According to HSE06, orthorhombic BiFePaO6 (space group #35) has a computed minimum direct band gap of 1.62 eV and a computed fundamental gap including spin–orbit effects of 1.30 eV.

At the HSE06 level, rhombohedral Na3Y3NpSe8 (space group #166) shows a computed minimum direct band gap of 2.48 eV.

At the HSE06 level, rhombohedral Li2CrO4 (space group #148) shows a computed minimum direct band gap of 4.43 eV and a computed fundamental gap including spin–orbit effects of 4.40 eV.

According to HSE06, Dy5Rh2O12 (space group C2/m) (remark: 4f levels left out) has a computed minimum direct band gap of 0.83 eV.